B₃O₃N (space group No. 176)
functional: hybrid DFT (HSE06)
calculated bandgap: 5.9 eV

SiSeF8 (space group P3)
functional: r²SCAN+rVV10
calculated bandgap: 6.0 eV